We ran PBEsol on PbHfSi3O9 in P-6c2, No. 188 and found that its formation energy is -2.82 eV/atom.
When a 2D sheet of BiTeI (biaxially strained in plane by +2%) is calculated with BLYP, the energy relative to the unstrained cell is 4.905 meV/atom and the mean in-plane stress, positive in tension is 0.577 N/m.
When MnCoPtNi in Pmmm, No. 47 (under biaxial strain of -1.5% in the (100) plane) is calculated with PBEsol, the mean Fermi velocity is 2.603 10⁵ m/s, the largest spin moment on one atom is 2.739 μB, the energy relative to the unstrained cell is 6.282 meV/atom and the mean in-plane stress, positive in tension is -5.778 GPa.
We ran PBE+D3(BJ) on Sn2SSe3 in P3m1 and found that its volume is 24.7 Å³/atom.
When TiNb3Ru4 in Cmmm (-1% uniaxial strain along [100]) is calculated with PBEsol, the density of states within about 0.2 eV of the Fermi level is 1.043 states/eV per atom.
As measured, unstrained InS (orthorhombic, Pnnm) has a band gap of 1.9 eV. When InS in P-6m2, No. 187 (under biaxial strain of +1.5% in the (0001) plane) is calculated with B3PW91, the calculated band gap is 1.58 eV.
Measurements on BaS (Fm-3m) find an electronic permittivity of 4.64 (rock-salt). We ran PBEsol on rock-salt BaS in Fm-3m and found that its mean electronic relative permittivity is 5.003.
We ran rev-vdW-DF2 on MgGe2SnO5 in P3m1 and found that its lattice constant a is 3.220 Å, its lattice constant c is 14.99 Å, its density is 4.545 g/cm³ and its mean distance to the nearest neighbour is 2.038 Å.